Within r²SCAN, Zr21S8 (I4/m) is found to have a density of 6.28 g cm⁻³, an E_hull (compound itself excluded from the hull) of 12 meV/atom, a cohesion energy of 5.96 eV/atom and a density of states at the Fermi level of 0.72 per eV per atom. monoclinic Bi15NiTi15SbO56 (#5) was studied in r²SCAN, where its density equals 7.21 g cm⁻³, its E_hull (compound itself excluded from the hull) equals 48 meV/atom and its cohesion energy equals 5.40 eV/atom. Within r²SCAN+U+rVV10, orthorhombic BaNiO2 (#63) is found to have a density of 6.13 g cm⁻³ and an E_hull (compound itself excluded from the hull) of 32 meV/atom. SrCu2GeSe4 (I222) was studied in r²SCAN+rVV10, where its density equals 5.34 g cm⁻³, its E_hull (compound itself excluded from the hull) equals 61 meV/atom and its cohesion energy equals 3.89 eV/atom. In experiments on SrCu2GeSe4 (orthorhombic, Ama2), the density is 5.279 g/cm³ (single crystal, from X-ray cell).